Simulation summary

compound	symmetry	system	functional	result
ErCu2In	Fm-3m	-	r²SCAN	bulk modulus 100 GPa
MgBeSe2	Pna21	-	r²SCAN	calculated Kane energy of the transition across the least direct gap 4.41 eV
Be3Te4Zn	I-42m, No. 121	temperature: 600, bands: hse06, carriers: electrons, doping: 19	AMSET without the carriers' screening of phonons (r²SCAN's bands fitted to HSE06's, with spin-orbit coupling)	mobility of electrons at 600 K by AMSET 58 cm²/(V s); mobility of electrons at 600 K by AMSET along the second-best axis 72 cm²/(V s); share of polar phonons in the pure crystal's scattering of electrons at 600 K 90 %; rate at which polar phonons scatter electrons in the pure crystal at 600 K 60.1 per ps; mobility with 10¹⁹ electrons per cm³ at 600 K by AMSET 39 cm²/(V s); conductivity with 10¹⁹ electrons per cm³ at 600 K by AMSET 62 S/cm
Gd2PbSe4	P2/m, No. 10	-	r²SCAN	density 6.51 g/cm³; energy above competing phases 27 meV/atom; cohesive energy 4.69 eV/atom